Simulation summary

1. In3GaSbAs3 [Amm2, No. 38]: optPBE-vdW (remark: without LO-TO splitting) highest optical phonon frequency at Γ 215 cm-1
2. CaPd3B [P4mm]: DFT (PBEsol) (remark: without LO-TO splitting) highest optical phonon frequency at Γ 532 cm-1
3. Ta2Fe2Ir3Rh [Fmmm, No. 69]: DFT (PBEsol) (remark: without LO-TO splitting) highest optical phonon frequency at Γ 244 cm-1
4. Al6MoWCo4 [I4/mmm, No. 139]: PET-OMat-S (machine-learned potential) (remark: without LO-TO splitting) highest optical phonon frequency at Γ 404 cm-1